DFT results

At the DFT-r2SCAN level, the 121Sb Mössbauer spectrum of Mg2Pt5Sb in Pbam shows a Sb Mössbauer shift δ (w.r.t. InSb) of 2.55 mm/s, a quadrupole coupling eQV_zz at the Sb site of -3.09 mm/s, an EFG V_zz (Sb) of 7.06 ×10²¹ V/m² and an asymmetry parameter η of the Sb EFG tensor of 0.14.